{"formula": "Zr5AgIn3 (0001) surface", "sg": "P63/mcm, hexagonal", "xc": "r²SCAN", "work function Φ [eV]": 3.58}